Calculated properties

With r²SCAN+U, we obtain for Na2TiVO5 (Cmc21) a quadrupole coupling size (V) of 5.33 MHz and a highest NQR line (V) of 1.13 MHz.

With r²SCAN+rVV10, we obtain for NaBaBSe3 (C2/m) a quadrupole coupling size (B) of 2.19 MHz and a highest NQR line (B) of 1.10 MHz.

Calculations on CsPuVI6 (P312) with r²SCAN+U yield a quadrupole coupling size (V) of 0.245 MHz, a highest NQR line (V) of 0.049 MHz, a field gradient Vzz (I) of -19.2 ×10²¹ V/m², a field gradient's asymmetry (I) of 0.44, a quadrupole coupling size (I) of 320 MHz and a highest NQR line (I) of 92.6 MHz.

With r²SCAN+rVV10, we obtain for CsK2Tl3I6 (C2/m) a quadrupole coupling size (K) of 0.560 MHz and a highest NQR line (K) of 0.280 MHz.

With r²SCAN+U+rVV10, we obtain for RbNaFe2Cl6 (C2/c) a quadrupole coupling size (Na) of 0.515 MHz, a highest NQR line (Na) of 0.281 MHz, a field gradient Vzz (Fe) of 16.4 ×10²¹ V/m² and a field gradient's asymmetry (Fe) of 0.24.

With r2SCAN, we obtain for LaMg2Sn2 (P4/mmm) a quadrupole coupling size (Mg) of 2.90 MHz, a highest NQR line (Mg) of 0.853 MHz, a field gradient Vzz (Sn) of 13.2 ×10²¹ V/m² and a field gradient's asymmetry (Sn) of 0.00.

Calculations on SrMnRhGe2 (I-4m2) with r2SCAN yield a quadrupole coupling size (Mn) of 11.6 MHz, a highest NQR line (Mn) of 3.40 MHz, a field gradient Vzz (Rh) of 1.54 ×10²¹ V/m², a field gradient's asymmetry (Rh) of 0.80, a field gradient Vzz (Ge) of 9.06 ×10²¹ V/m² and a field gradient's asymmetry (Ge) of 0.56.

With r2SCAN, we obtain for LaNi2Si (P63/mmc) a quadrupole coupling size (Ni) of 19.8 MHz, a highest NQR line (Ni) of 9.91 MHz, a field gradient Vzz (Si) of 3.49 ×10²¹ V/m² and a field gradient's asymmetry (Si) of 0.00.

Calculations on Ba5In2Sb (I4/mcm) with r2SCAN yield a quadrupole coupling size (Sb) of 41.6 MHz and a highest NQR line (Sb) of 12.5 MHz.

Calculations on PdIBr (P21/c) with r²SCAN+rVV10 yield a quadrupole coupling size (Br) of 274 MHz and a highest NQR line (Br) of 140 MHz.

Calculations on Sr2Ir2Al (Immm) with r2SCAN yield a quadrupole coupling size (Al) of 16.3 MHz and a highest NQR line (Al) of 4.74 MHz.

Calculations on D019 Ti3In with r2SCAN yield a quadrupole coupling size (In) of 24.7 MHz and a highest NQR line (In) of 4.11 MHz.

With r2SCAN, we obtain for Cs2Zr(AsO4)2 (P-3) a quadrupole coupling size (Zr) of 7.91 MHz, a highest NQR line (Zr) of 2.37 MHz, a field gradient Vzz (As) of -5.97 ×10²¹ V/m², a field gradient's asymmetry (As) of 0.00, a quadrupole coupling size (As) of 44.9 MHz and a highest NQR line (As) of 22.5 MHz.

With r2SCAN, we obtain for Sc5RuGa2 (Pbam) a quadrupole coupling size (Ga) of 33.5 MHz and a highest NQR line (Ga) of 16.7 MHz.

With r2SCAN, we obtain for CaLa2Ru (P21/m) a quadrupole coupling size (Ru) of 102 MHz and a highest NQR line (Ru) of 28.5 MHz.

With r2SCAN, we obtain for ScZrGe (I4/mmm) a quadrupole coupling size (Zr) of 28.0 MHz, a highest NQR line (Zr) of 8.40 MHz, a field gradient Vzz (Ge) of -1.62 ×10²¹ V/m², a field gradient's asymmetry (Ge) of 0.00, a quadrupole coupling size (Ge) of 7.69 MHz and a highest NQR line (Ge) of 1.28 MHz.

Calculations on tetragonal TaRu with r2SCAN yield a quadrupole coupling size (Ru) of 26.6 MHz and a highest NQR line (Ru) of 7.97 MHz.

With r2SCAN, we obtain for Ba2Cu15Zn2 (R-3m) a quadrupole coupling size (Zn) of 7.01 MHz and a highest NQR line (Zn) of 2.10 MHz.

With r2SCAN, we obtain for MgNi2Ge2 (I4/mmm) a quadrupole coupling size (Ni) of 1.70 MHz, a highest NQR line (Ni) of 0.848 MHz, a field gradient Vzz (Ge) of 1.37 ×10²¹ V/m², a field gradient's asymmetry (Ge) of 0.00, a quadrupole coupling size (Ge) of 6.50 MHz and a highest NQR line (Ge) of 1.08 MHz.

With r2SCAN, we obtain for Mn2GaB2 (Cmmm) a quadrupole coupling size (Ga) of 13.5 MHz, a highest NQR line (Ga) of 6.73 MHz, a field gradient Vzz (B) of -0.73 ×10²¹ V/m², a field gradient's asymmetry (B) of 0.26, a quadrupole coupling size (B) of 0.713 MHz and a highest NQR line (B) of 0.361 MHz.

Calculations on HfCuSiP (P4/nmm) with r2SCAN yield a quadrupole coupling size (Cu) of 8.25 MHz, a highest NQR line (Cu) of 4.12 MHz, a field gradient Vzz (Si) of -4.88 ×10²¹ V/m², a field gradient's asymmetry (Si) of 0.00, a field gradient Vzz (P) of 4.15 ×10²¹ V/m² and a field gradient's asymmetry (P) of 0.00.

Calculations on Mg3Ir2Al (Fd-3m) with r2SCAN yield a quadrupole coupling size (Al) of 6.25 MHz and a highest NQR line (Al) of 1.88 MHz.

With r2SCAN, we obtain for Sr2Au7In2 (C2/m) a quadrupole coupling size (In) of 333 MHz and a highest NQR line (In) of 55.4 MHz.

With r²SCAN+U, we obtain for CaCu3Ga2Ru2O12 (C2/m) a quadrupole coupling size (Ga) of 20.5 MHz, a highest NQR line (Ga) of 10.4 MHz, a field gradient Vzz (Ru) of 4.62 ×10²¹ V/m², a field gradient's asymmetry (Ru) of 0.20, a quadrupole coupling size (Ru) of 51.4 MHz and a highest NQR line (Ru) of 15.3 MHz.